{"formula": "amorphous InGaZnO4", "case": "O atom (bonded to 1 In, 1 Ga and 2 Zn; 2.68 Å from the defect) at interstitial H (charge -1; as H on metal; nearest metals Zn at 1.7 Å, In at 1.8 Å, Ga at 2.9 Å, Zn at 3.0 Å and In at 3.2 Å)", "xc": "HSE06 on r²SCAN geometries", "remark": "such values missed their lab check; a learned potential made the glass; usually not the lowest form at this charge; includes a lasting rearrangement of the glass", "¹⁷O quadrupole coupling C_Q (eQV_zz/h) [MHz]": 1.59}